First-principles data

We ran optB88-vdW on VMoSe4 (vanadium molybdenum selenide) [No. 8] and found that its theoretical Eg is 0.00 eV.

When Ti4IrCo [P4/mmm] is calculated with DFT-r2SCAN (remark: doubtful), the net magnetic moment μ is 0.08 μ_B/atom.

We ran DFT-PBEsol on indium sulphide (In2S3) [No. 9] (uniaxial [010] strain of -4.5%, laterally clamped) and found that its hole effective mass mh* harmonically averaged over directions is 0.585 m_e, its E_strained − E_unstrained is 7.545 meV per atom and its axial stress under uniaxial loading (tensile positive) is -2.202 GPa.

When Cu2HgSnSSe3 [Amm2] is calculated with PET-OMat-S (machine-learned potential), the ΔHf is -0.24 eV/atom.

We ran vdW-DF2 on C4H10N4Se2 [No. 2] (external pressure of 4 GPa) (remark: doubtful) and found that its hole effective mass mh* harmonically averaged over directions is 1.553 m_e.

We ran DFT-PBEsol on Sr4CaCu [P4/mmm] and found that its theoretical Eg is 0.00 eV.

In the lab, Pt0.5Ni0.5 (alloy, disordered fcc, Fm-3m) shows a band gap of 0 eV (a metal, no gap). We ran vdW-DF2 on NiPt intermetallic [No. 10] and found that its theoretical Eg is 0.00 eV.

We ran r²SCAN+rVV10 on GaBN2 [Aem2] (at 1 GPa) and found that its hole effective mass mh* harmonically averaged over directions is 1.125 m_e.

When Rh8Cu intermetallic [No. 139] (+1.5% shear deformation between [001] and [100]) is calculated with DFT-r2SCAN, the mean NN distance is 2.661 Å, the shortest Cu–X distance (X in the first shell) is 2.674 Å and the first-shell Cu bond distance (max.) is 2.707 Å.

We ran DFT-PBEsol on PdCu2Al3 [P4/mmm] and found that its atomic volume is 13.3 Å³/atom.

We ran DFT-HSE06 on Pb7S6Te [No. 166] and found that its theoretical direct band gap is 0.879 eV.

We ran rev-vdW-DF2 on auric chloride (AuCl3) [No. 14] and found that its me* is 1.77 m_e.